First-principles data

La12OCl34 [Pm], site: La5 / r2SCAN+U, at the excited state's structure / energy depth of the 5d state of trivalent cerium below the conduction-band edge 1.00 eV
BaSr4Te5 [I4/mmm], neutral Te vacancy, Te-rich / r2SCAN+rVV10 / formation energy E_f 4.52 eV
GaZr2 [P63/mmc] / r2SCAN meta-GGA / calculated electronic band gap 0.00 eV; vs observed: GaZr2 (C16, I4/mcm): band gap 0 eV (a metal, no gap)
Hg4Ti2N [P-3m1] / r2SCAN meta-GGA / mass density 12.17 g cm⁻³ / E_coh per atom 2.89 eV atom⁻¹ / D(EF) 0.44 per eV per atom